DFT results

We ran r²SCAN on Ni3Sn-type La3Al in P63/mmc and found that its minimum plasma energy ħω_p over all directions is 2.96 eV, its maximum plasma frequency over all directions is 3.78 eV, its rms Fermi velocity is 3.60 10⁵ m/s, its resistivity scaling figure of merit ρ_0 × λ is 15.1 10⁻¹⁶ Ω m², its ρλ along the best axis is 13.2 10⁻¹⁶ Ω m² and its ρ × λ (worst-case axis) is 21.0 10⁻¹⁶ Ω m².